Simulation summary

Ba3Cu11 (No. 71); r2SCAN+rVV10; total magnetic moment per atom: 0.00 Bohr magnetons per atom
trigonal Ti2C (No. 166); DFT (r2SCAN); compression modulus: 143 GPa